[DFT-r2SCAN] SrCa3La2Sb2O12 (P1), (1-12) surface: surface energy = 1.22 J/m2
[DFT-r2SCAN] Al₄InAgSe₈ (C2, #5): bulk modulus = 38 GPa
[DFT-HSE06] HfZr3O8 (I-42m): calculated least direct gap = 5.88 eV
[r²SCAN+U] NiFe2O4 (P4122): density = 5.34 g/cm³, energy above competing phases = -32 meV/atom; vs lab value: NiFe2O4 (inverse spinel, Fd-3m): density = 5.368 g/cm³
[vdW-DF-cx] 2H-WSe₂ (P6₃/mmc, #194): step in the vacuum level across a free layer = 0.00 eV
[r²SCAN+rVV10] (210) TaTe₄ surface (P4/mcc, #124): surface energy = 0.30 J/m2
[r²SCAN+U] (311̄) V₃Mn₂O₈ surface (C2/m, #12), on: anion: adsorption energy of H on an anion = -0.73 eV
[the study of doping limits (r²SCAN+rVV10, against HSE06's band edges)] MgBe2Te3 (Cmc21): p-type doping limit above the valence-band top = -0.45 eV, n-type doping limit below the conduction-band bottom = 1.05 eV
[DFT-r2SCAN] Zn₁₇DyCa (R3m, #160): shear modulus = 56 GPa, Young's modulus = 139 GPa
[DFT-r2SCAN] β-MoZnO₄: electronic permittivity by r2SCAN = 5.47
[DFT-r2SCAN] pyrochlore V₂Y₂O₇: bulk modulus = 211 GPa
[r²SCAN+rVV10] (221) Pt₅Mg₃ surface (Cmmm, #65): surface energy = 1.80 J/m2
[DFT-r2SCAN] Ir₂La₃B₂N₃ (I4/mmm, #139): density = 9.49 g/cm³, energy above competing phases = 0 meV/atom, cohesive energy = 6.58 eV/atom, states at Fermi level = 0.26 per eV per atom
[DFT-HSE06] AgHgF4 (I4/mcm): calculated least direct gap = 3.23 eV, calculated band gap with spin-orbit coupling = 2.53 eV
[DFT-r2SCAN] GaMgGd (P6̄2m, #189): volume = 23.0 Å³/atom
[r²SCAN+rVV10] (0001) Na₂Cs₂As surface (R3̄m, #166): surface energy = 0.14 J/m2
[a search for surface states (r²SCAN)] CdAsP (Pna2₁, #33): calculated reach of empty surface states into the gap = 0.00 eV, calculated reach of filled surface states into the gap = 0.00 eV, calculated part of the gap that surface states fill = 0.00 eV
[DFT-r2SCAN] Cd₃Sc₂Si (Pmc2₁, #26): bulk modulus = 75 GPa
[DFT-r2SCAN] scheelite ZrGeO₄: shear modulus = 98 GPa, Young's modulus = 256 GPa
[r²SCAN+D4] TaBSe (R3̄m, #166): density = 9.88 g/cm³, energy above competing phases = -30 meV/atom, states at Fermi level = 0.16 per eV per atom
[r²SCAN+rVV10] BaIn2Te4 (I422), (100) surface: ionization energy = 5.69 eV
[DFT-HSE06] beta-V₂Zn₂O₇: calculated band gap = 3.99 eV
[DFT-r2SCAN] PtInSn (F-43m), neutral Sn vacancy, Sn-rich: defect formation energy = 1.54 eV
[DFT-r2SCAN] (101) NiFe₃Mo₆N₂ surface (P2₁, #4): surface energy = 2.69 J/m2